First-principles data

Formula & Symmetry & Case & Method & Remark & Density of states within about 0.4 eV of the Fermi level [states/eV per atom] \\
\hline
Ti$_{2}$WMoS$_{8}$ & Imm2, No. 44 & neutral hydrogen in an interstitial position, 24-site supercell & optB88-vdW & doubtful: the average over energy may be far from the value at the Fermi level itself, and can even change the other way & 0.275 \\
Sr$_{3}$BiO$_{6}$ & R-3, No. 148 & - & optPBE-vdW & - & 1.163 \\
Nb$_{3}$Mo$_{5}$ & Im-3m, No. 229 & neutral molybdenum antisite on the niobium site, 32-site supercell & r2SCAN & - & 0.539 \\
majindeite (Mg$_{2}$Mo$_{3}$O$_{8}$) & - & tellurium replacing molybdenum, 1-in-6 replacement & PBEsol & doubtful: a label or description may not fit the structure that was computed & 0.174 \\